Calculated properties

Calculations on CO2 [P4_2/mnm] (at a pressure of 2 GPa) with rVV10 (remark: doubtful: two programs disagree under rVV10) yield a direction-averaged hole mass mh (harmonic mean) of 2.387 m0. Calculations on BaBi4O12Sr [C2/m] (+0.8% isotropic strain within the (001) plane) with mBJ (remark: doubtful) yield a direction-averaged hole mass mh (harmonic mean) of 5.804 m0. With HSE06, we obtain for CaIn2O6Sn [R-3] (remark: doubtful) a direction-averaged hole mass mh (harmonic mean) of 1.560 m0. Calculations on beta-tridymite SiO2 [P63/mmc] (+1.2% shear strain between [1-100] and [0001]) with GLLB-SC (remark: doubtful) yield a direction-averaged hole mass mh (harmonic mean) of 1.770 m0. Calculations on BaNaP [F-43m] with WC (remark: doubtful) yield a direction-averaged hole mass mh (harmonic mean) of 1.385 m0. Calculations on C12H10Cl2CdN2O4 [P-1] with vdW-DF-cx (remark: doubtful) yield a direction-averaged hole mass mh (harmonic mean) of 1.776 m0. Calculations on S7SeSn3Ti [R3m] (+2% strain along [0001], no Poisson relaxation) with HSE06 (remark: doubtful) yield a direction-averaged hole mass mh (harmonic mean) of 0.965 m0. Calculations on Mg2Ge2S3Se [R-3m] with PBEsol yield a direction-averaged hole mass mh (harmonic mean) of 0.441 m0. Calculations on Li8O16SSe3 [P2] with PBEsol (remark: doubtful) yield a direction-averaged hole mass mh (harmonic mean) of 6.206 m0. With GLLB-SC, we obtain for BrCu [P6_3mc] (at a pressure of 3 GPa) a direction-averaged hole mass mh (harmonic mean) of 0.658 m0. Experiment gives BrCu (F-43m) at ambient pressure a hole mass of 1.4 m_e. With r²SCAN+rVV10, we obtain for Cd2Pb4I11Br [Pm] a direction-averaged hole mass mh (harmonic mean) of 1.223 m0, a VRH shear modulus G of 7.27 GPa, an E_Hill of 18.89 GPa and a Poisson's ratio (Hill) of 0.300. Calculations on CMgN2 [R-3m] (-1.5% equibiaxial strain in (11-20), other strain components zero) with SCAN+rVV10 yield a direction-averaged hole mass mh (harmonic mean) of 1.193 m0. With TASK, we obtain for C8H10N2 [P21/c] a direction-averaged hole mass mh (harmonic mean) of 1.755 m0. With r2SCAN, we obtain for Cs3H4LiPd2 [Amm2] (remark: doubtful) a direction-averaged hole mass mh (harmonic mean) of 1.047 m0. Calculations on C34H24Te2 [C2/c] with r²SCAN+D4 yield a direction-averaged hole mass mh (harmonic mean) of 1.157 m0. With r2SCAN, we obtain for BaAl2HfO6 [P4/mmm] a direction-averaged hole mass mh (harmonic mean) of 2.015 m0. With r²SCAN+D3(BJ), we obtain for As2S2Se [R3m] (+1% equibiaxial strain in (0001), other strain components zero) a direction-averaged hole mass mh (harmonic mean) of 0.441 m0, a strain energy per atom of 2.005 meV atom⁻¹ and a direction-averaged in-plane stress σip (positive for tension) of 1.586 GPa. Calculations on AlInSe2 [C2/c] with MGGAC (remark: doubtful: the gap is so narrow that the bands may be inverted) yield a direction-averaged hole mass mh (harmonic mean) of 0.374 m0. Calculations on Al2LiO6Ta [R-3] with r2SCAN yield a direction-averaged hole mass mh (harmonic mean) of 1.874 m0. Calculations on As2SSe2 [R-3m] (+2.4% uniaxial strain along [11-20]) with vdW-DF-C09 yield a direction-averaged hole mass mh (harmonic mean) of 0.357 m0. With PBEsol, we obtain for Cd3Mg3S2Se4 [P3m1] (-3% strain along [11-20], no Poisson relaxation) a direction-averaged hole mass mh (harmonic mean) of 0.435 m0, a strain energy per atom of 6.031 meV atom⁻¹ and a uniaxial tensile stress (negative in compression) of -2.345 GPa. With TASK, we obtain for HgSSe2Te3Zn5 [Pm] a direction-averaged hole mass mh (harmonic mean) of 0.330 m0. Calculations on Cs4Mg2Cd2Sb3P [Fmm2] (at 1.5 GPa) with TASK yield a direction-averaged hole mass mh (harmonic mean) of 0.498 m0. With PBEsol, we obtain for Hg2MgTe4Zn [P-4m2] (+1% uniaxial deformation along [001]) a direction-averaged hole mass mh (harmonic mean) of 0.083 m0, a strain energy per atom of 0.263 meV atom⁻¹ and a uniaxial tensile stress (negative in compression) of 0.263 GPa. Calculations on CInOY [R-3m] with PBEsol yield a direction-averaged hole mass mh (harmonic mean) of 0.251 m0, a VRH shear modulus G of 74.04 GPa, an E_Hill of 188.1 GPa, a c11 of 271.7 GPa and a c12 of 70.77 GPa. Calculations on Al6Si5 [R-3c] (+2% uniaxial deformation along [0001]) with MVS yield a direction-averaged hole mass mh (harmonic mean) of 0.361 m0. With rev-vdW-DF2, we obtain for ClF5 [Cmc2_1] (remark: doubtful: two programs disagree under rev-vdW-DF2) a direction-averaged hole mass mh (harmonic mean) of 2.897 m0. Calculations on AlGeO5Y [Pbam] (+1.5% isotropic strain within the (010) plane) with PBEsol (remark: doubtful) yield a direction-averaged hole mass mh (harmonic mean) of 1.466 m0. With PBEsol, we obtain for CoYZn4 [F-43m] a direction-averaged hole mass mh (harmonic mean) of 0.178 m0 and a median ħω of optical transitions of 1.710 eV. Calculations on MgSc2HfO6 [P-6m2] with PBEsol yield a direction-averaged hole mass mh (harmonic mean) of 1.109 m0. With PBEsol, we obtain for Al5Ga2P7 [R3m] (+1% uniaxial deformation along [11-20]) a direction-averaged hole mass mh (harmonic mean) of 0.343 m0, a strain energy per atom of 0.768 meV atom⁻¹ and a uniaxial tensile stress (negative in compression) of 1.246 GPa. Calculations on In3AlP3As [Amm2] with PBEsol yield a direction-averaged hole mass mh (harmonic mean) of 0.135 m0.